Ni3Te4Ti [P-43m] was studied in DFT (r2SCAN), where its unscreened plasma energy of free electrons equals 2.73 eV, its lowest plasmon equals 3.93 eV, its width of clear window above plasmon equals 0.00 eV, its sunlight absorbed by an opaque piece equals 52 %, its daylight through a 10 nm film equals 47 % and its mean interband ε2 from 800 to 2500 nm equals 21.
Within r2SCAN+rVV10, GdSb [Fm-3m] is found to have a unscreened plasma energy of free electrons of 1.95 eV, a lowest plasmon of 14.99 eV, a sunlight absorbed by an opaque piece of 59 %, a daylight through a 10 nm film of 36 % and a mean interband ε2 from 800 to 2500 nm of 11.
Within DFT (r2SCAN), GaIrSc2 [P4/mmm] is found to have a unscreened plasma energy of free electrons of 4.26 eV, a least unscreened plasma energy over polarisations of 4.19 eV, a lowest plasmon of 14.27 eV, a plasmonic quality −ε1/ε2 at 633 nm of 0.09, a sunlight absorbed by an opaque piece of 44 % and a daylight through a 10 nm film of 24 %.
MgCu2-type Fe2Pr was studied in DFT (r2SCAN), where its unscreened plasma energy of free electrons equals 3.21 eV, its lowest plasmon equals 13.43 eV, its plasmonic quality −ε1/ε2 at 633 nm equals 0.14, its sunlight absorbed by an opaque piece equals 38 %, its daylight through a 10 nm film equals 22 % and its mean interband ε2 from 800 to 2500 nm equals 46.
GeSbTi [P4/nmm] was studied in DFT (r2SCAN), where its unscreened plasma energy of free electrons equals 4.06 eV, its least unscreened plasma energy over polarisations equals 2.34 eV, its lowest plasmon equals 17.79 eV, its sunlight absorbed by an opaque piece equals 48 %, its daylight through a 10 nm film equals 15 % and its width of hyperbolic range equals 0.00 eV.
AuC2PTi4 [P-6m2] was studied in DFT (r2SCAN), where its unscreened plasma energy of free electrons equals 3.38 eV, its least unscreened plasma energy over polarisations equals 1.81 eV, its lowest plasmon equals 15.36 eV, its sunlight absorbed by an opaque piece equals 46 %, its daylight through a 10 nm film equals 31 % and its width of hyperbolic range equals 0.00 eV.
Within DFT (r2SCAN), Cu5Si [P-62m] is found to have a unscreened plasma energy of free electrons of 7.24 eV, a least unscreened plasma energy over polarisations of 6.76 eV, a plasmonic quality −ε1/ε2 at 633 nm of 1.0, a sunlight absorbed by an opaque piece of 28 %, a daylight through a 10 nm film of 34 % and a mean interband ε2 from 800 to 2500 nm of 34.
Within DFT (r2SCAN), CuNb5Sn3 [P6_3/mcm] is found to have a unscreened plasma energy of free electrons of 2.53 eV, a least unscreened plasma energy over polarisations of 2.33 eV, a lowest plasmon of 17.99 eV, a sunlight absorbed by an opaque piece of 44 %, a daylight through a 10 nm film of 25 % and a width of hyperbolic range of 0.00 eV.
Ca2PtSn2 [C2/m] was studied in DFT (r2SCAN), where its unscreened plasma energy of free electrons equals 3.36 eV, its least unscreened plasma energy over polarisations equals 2.07 eV, its lowest plasmon equals 12.56 eV, its sunlight absorbed by an opaque piece equals 50 %, its daylight through a 10 nm film equals 34 % and its width of hyperbolic range equals 0.14 eV.
ScCoGa5 [P4/mmm] was studied in DFT (r2SCAN), where its unscreened plasma energy of free electrons equals 4.74 eV, its least unscreened plasma energy over polarisations equals 3.70 eV, its lowest plasmon equals 15.03 eV, its sunlight absorbed by an opaque piece equals 43 %, its daylight through a 10 nm film equals 16 % and its width of hyperbolic range equals 0.00 eV.
LaNiPtAl5 [Imm2] was studied in DFT (r2SCAN), where its unscreened plasma energy of free electrons equals 4.85 eV, its least unscreened plasma energy over polarisations equals 4.35 eV, its lowest plasmon equals 14.89 eV, its sunlight absorbed by an opaque piece equals 42 %, its daylight through a 10 nm film equals 20 % and its width of hyperbolic range equals 0.00 eV.
SrCa2SnN [P4/mmm] was studied in r2SCAN+rVV10, where its unscreened plasma energy of free electrons equals 2.88 eV, its least unscreened plasma energy over polarisations equals 1.98 eV, its lowest plasmon equals 1.88 eV, its width of clear window above plasmon equals 0.00 eV, its sunlight absorbed by an opaque piece equals 65 % and its daylight through a 10 nm film equals 74 %.
Within DFT (r2SCAN), Mg2Sr [Imma] is found to have a unscreened plasma energy of free electrons of 4.15 eV, a least unscreened plasma energy over polarisations of 3.93 eV, a lowest plasmon of 9.33 eV, a plasmonic quality −ε1/ε2 at 633 nm of 1.9, a sunlight absorbed by an opaque piece of 24 % and a daylight through a 10 nm film of 45 %.
GaMnZr [Imma] was studied in DFT (r2SCAN), where its unscreened plasma energy of free electrons equals 3.62 eV, its least unscreened plasma energy over polarisations equals 3.26 eV, its lowest plasmon equals 16.28 eV, its sunlight absorbed by an opaque piece equals 45 %, its daylight through a 10 nm film equals 28 % and its width of hyperbolic range equals 0.00 eV.
Within DFT (r2SCAN), AlLaNi2 [Pmma] is found to have a unscreened plasma energy of free electrons of 3.72 eV, a least unscreened plasma energy over polarisations of 3.42 eV, a lowest plasmon of 12.43 eV, a plasmonic quality −ε1/ε2 at 633 nm of 0.18, a sunlight absorbed by an opaque piece of 39 % and a daylight through a 10 nm film of 28 %.
Within DFT (r2SCAN), BCoTa4 [P4/mcc] is found to have a unscreened plasma energy of free electrons of 2.83 eV, a least unscreened plasma energy over polarisations of 2.61 eV, a lowest plasmon of 21.51 eV, a plasmonic quality −ε1/ε2 at 633 nm of 0.03, a sunlight absorbed by an opaque piece of 40 % and a daylight through a 10 nm film of 19 %.
Within DFT (r2SCAN), CaIr2NbZr [I-4m2] is found to have a unscreened plasma energy of free electrons of 3.41 eV, a least unscreened plasma energy over polarisations of 3.33 eV, a lowest plasmon of 13.02 eV, a sunlight absorbed by an opaque piece of 51 %, a daylight through a 10 nm film of 36 % and a width of hyperbolic range of 0.00 eV.
Within DFT (r2SCAN), Sc3ZrAs4 [Cmmm] is found to have a unscreened plasma energy of free electrons of 4.01 eV, a least unscreened plasma energy over polarisations of 3.95 eV, a lowest plasmon of 17.67 eV, a sunlight absorbed by an opaque piece of 58 %, a daylight through a 10 nm film of 32 % and a width of hyperbolic range of 0.00 eV.
Within DFT (r2SCAN), Al3Mo2V2 [R-3m] is found to have a unscreened plasma energy of free electrons of 3.28 eV, a least unscreened plasma energy over polarisations of 2.67 eV, a lowest plasmon of 19.79 eV, a sunlight absorbed by an opaque piece of 40 %, a daylight through a 10 nm film of 16 % and a width of hyperbolic range of 0.00 eV.
Within DFT (r2SCAN), Nb5Ta2Ti2 [P-1] is found to have a unscreened plasma energy of free electrons of 4.77 eV, a least unscreened plasma energy over polarisations of 4.50 eV, a lowest plasmon of 10.22 eV, a plasmonic quality −ε1/ε2 at 633 nm of 0.39, a sunlight absorbed by an opaque piece of 31 % and a daylight through a 10 nm film of 29 %.
Pd9Au2Bi [P4/mmm] was studied in DFT (r2SCAN), where its unscreened plasma energy of free electrons equals 3.08 eV, its least unscreened plasma energy over polarisations equals 3.00 eV, its plasmonic quality −ε1/ε2 at 633 nm equals 0.54, its sunlight absorbed by an opaque piece equals 32 %, its daylight through a 10 nm film equals 24 % and its width of hyperbolic range equals 0.00 eV.
PtRhTiZn [I-4m2] was studied in DFT (r2SCAN), where its unscreened plasma energy of free electrons equals 4.90 eV, its least unscreened plasma energy over polarisations equals 2.54 eV, its lowest plasmon equals 13.05 eV, its sunlight absorbed by an opaque piece equals 42 %, its daylight through a 10 nm film equals 17 % and its width of hyperbolic range equals 0.39 eV.
Ti5Si2Bi2 [Cmce] was studied in DFT (r2SCAN), where its unscreened plasma energy of free electrons equals 1.80 eV, its least unscreened plasma energy over polarisations equals 1.58 eV, its lowest plasmon equals 17.59 eV, its sunlight absorbed by an opaque piece equals 47 %, its daylight through a 10 nm film equals 29 % and its width of hyperbolic range equals 0.00 eV.
Ag2Al3Zn2 [P2_1/c] was studied in DFT (r2SCAN), where its unscreened plasma energy of free electrons equals 5.42 eV, its least unscreened plasma energy over polarisations equals 4.98 eV, its lowest plasmon equals 12.55 eV, its plasmonic quality −ε1/ε2 at 633 nm equals 0.93, its sunlight absorbed by an opaque piece equals 22 % and its daylight through a 10 nm film equals 13 %.
ScZrAl [I4mm] was studied in DFT (r2SCAN), where its unscreened plasma energy of free electrons equals 3.69 eV, its least unscreened plasma energy over polarisations equals 2.62 eV, its lowest plasmon equals 15.33 eV, its plasmonic quality −ε1/ε2 at 633 nm equals 0.09, its sunlight absorbed by an opaque piece equals 41 % and its daylight through a 10 nm film equals 23 %.
Within DFT (r2SCAN), LaZn3 [Cmcm] is found to have a unscreened plasma energy of free electrons of 3.64 eV, a least unscreened plasma energy over polarisations of 3.36 eV, a lowest plasmon of 12.45 eV, a plasmonic quality −ε1/ε2 at 633 nm of 0.16, a sunlight absorbed by an opaque piece of 37 % and a daylight through a 10 nm film of 17 %.
Ca2GaN [P2_1/m] was studied in DFT (r2SCAN), where its unscreened plasma energy of free electrons equals 3.72 eV, its least unscreened plasma energy over polarisations equals 0.47 eV, its lowest plasmon equals 11.03 eV, its sunlight absorbed by an opaque piece equals 57 %, its daylight through a 10 nm film equals 59 % and its width of hyperbolic range equals 1.66 eV.
CuIrLa4 [P2_1/m] was studied in DFT (r2SCAN), where its unscreened plasma energy of free electrons equals 2.81 eV, its least unscreened plasma energy over polarisations equals 2.37 eV, its lowest plasmon equals 11.10 eV, its plasmonic quality −ε1/ε2 at 633 nm equals 0.65, its sunlight absorbed by an opaque piece equals 37 % and its daylight through a 10 nm film equals 33 %.
Within DFT (r2SCAN), CTi2Zn MAX phase is found to have a unscreened plasma energy of free electrons of 4.21 eV, a least unscreened plasma energy over polarisations of 2.12 eV, a lowest plasmon of 13.58 eV, a sunlight absorbed by an opaque piece of 47 %, a daylight through a 10 nm film of 38 % and a width of hyperbolic range of 0.00 eV.
Pd3Ga2 [I4/mmm] was studied in DFT (r2SCAN), where its unscreened plasma energy of free electrons equals 7.15 eV, its least unscreened plasma energy over polarisations equals 5.64 eV, its lowest plasmon equals 12.77 eV, its plasmonic quality −ε1/ε2 at 633 nm equals 1.1, its sunlight absorbed by an opaque piece equals 31 % and its daylight through a 10 nm film equals 49 %.
Within DFT (r2SCAN), Ca2Si3 [Cmcm] is found to have a unscreened plasma energy of free electrons of 3.62 eV, a least unscreened plasma energy over polarisations of 2.03 eV, a lowest plasmon of 13.97 eV, a plasmonic quality −ε1/ε2 at 633 nm of 0.28, a sunlight absorbed by an opaque piece of 49 % and a daylight through a 10 nm film of 62 %.
Within DFT (r2SCAN), Ce2Ni3Os [R-3m] is found to have a unscreened plasma energy of free electrons of 3.16 eV, a lowest plasmon of 13.67 eV, a plasmonic quality −ε1/ε2 at 633 nm of 0.10, a sunlight absorbed by an opaque piece of 36 %, a daylight through a 10 nm film of 13 % and a width of hyperbolic range of 0.00 eV.